Simulation summary

* Ge$_{2}$PtY (space group Cmcm): r2SCAN meta-GGA density of states within about 0.4 eV of the Fermi level 0.302 states/eV per atom
* As$_{2}$TaW (space group Pmc2$_{1}$), 1 + 1 superlattice: HSE06 hybrid DFT density of states within about 0.4 eV of the Fermi level 0.304 states/eV per atom
* Hf$_{4}$Pd (space group I4/mmm): OFR2 density of states within about 0.4 eV of the Fermi level 1.003 states/eV per atom
* ordered TiTa$_{0.5}$Nb$_{0.5}$ (space group Pmm2), 1 + 1 superlattice: TASK density of states within about 0.4 eV of the Fermi level 1.246 states/eV per atom
* FePtCo2Mn4Pd4 (space group P1), 2 + 2 superlattice: GGA-PBEsol (remark: not the ground state; doubtful) density of states within about 0.4 eV of the Fermi level 1.072 states/eV per atom, largest spin moment on one atom 3.601 μB
* AlB2-type B$_{2}$V: rSCAN density of states within about 0.4 eV of the Fermi level 0.373 states/eV per atom
* Y2Co3RuSi4 (space group P-4m2): r2SCAN meta-GGA density of states within about 0.4 eV of the Fermi level 0.487 states/eV per atom, spin polarisation near the Fermi level 16.43 %
* Al$_{2}$Ru$_{3}$W (space group Cmmm): GGA-PBEsol density of states within about 0.4 eV of the Fermi level 0.287 states/eV per atom
* SiTaTi (space group P4/mbm), 1 + 1 superlattice: optB88-vdW density of states within about 0.4 eV of the Fermi level 0.626 states/eV per atom
* CaGa$_{7}$MgSr (space group Pmm2), 1 + 1 superlattice: mBEEF density of states within about 0.4 eV of the Fermi level 0.248 states/eV per atom
* Au$_{2}$Cu$_{4}$Pd (space group P-4m2): r2SCAN meta-GGA density of states within about 0.4 eV of the Fermi level 0.285 states/eV per atom
* AuCu$_{2}$ (space group Cmcm): DFT-LDA density of states within about 0.4 eV of the Fermi level 0.288 states/eV per atom
* HfScGa4 (space group Pmma), 2 + 2 superlattice: r2SCAN meta-GGA density of states within about 0.4 eV of the Fermi level 0.308 states/eV per atom
* GeRuTa (space group Pnma): r2SCAN+SOC density of states within about 0.4 eV of the Fermi level 0.565 states/eV per atom
* Bi$_{2}$NiSn (space group P3m1): TASK density of states within about 0.4 eV of the Fermi level 0.563 states/eV per atom
* In2AsP (space group P4/mmm), 3 + 3 superlattice: rSCAN density of states within about 0.4 eV of the Fermi level 0.454 states/eV per atom